With ωB97M-V//ωB97X-D3(BJ), we obtain for the appearance of H⁺ from gaseous CH3CF2CH3 under electron impact (co-products: CH3CF2CH2 + 2 e⁻) (parent molecule: 2,2-difluoropropane) a thermodynamic energy threshold E_thr at 0 K of 17.89 eV.